Computed values

Sr4Au6AlGa (space group Fmm2, no. 42)
functional: HSE
density of states within about 0.4 eV of the Fermi energy: 0.462 states/eV per atom

IrRh (space group Pmmn, no. 59), (100) surface, 12.1 Å slab
functional: r²SCAN+SOC
surface energy γ: 2.92 J m⁻²

Hg2Zn3SeTe4 (space group R3m, no. 160), (11-20) surface, 4.4 Å slab
functional: HISS
calculated bandgap energy: 2.81 eV

Nb5VMoMn (space group Amm2, no. 38)
functional: SevenNet-0 (machine-learned potential)
V/N: 16.4 Å³ per atom

Ca2ZrSnP3N (space group Pm, no. 6)
functional: MACE-MPA-0 (machine-learned potential)
E_f: -0.80 eV/atom

Sr3YZn4 (space group P4/mmm, no. 123)
functional: AM05
density of states within about 0.4 eV of the Fermi energy: 0.664 states/eV per atom

In3Ga4PAs6 (space group Cm, no. 8)
functional: SevenNet-l3i5 (machine-learned potential)
E_f: -0.30 eV/atom

Zr2WVC4, (11-20) slab, approximately 8 Å thick, with Ta on the outermost Zr sites
functional: HSE
remark: doubtful: the cells may differ in a second way, such as a distortion that only some of them made, so their differences needn't come from the stated change
WF: 4.07 eV